Calculated properties

r2SCAN meta-GGA predicts that CoTiVO4 in Cm, monoclinic has a ⟨dNN⟩ (Co site, 3-fold coordination) of 1.988 Å.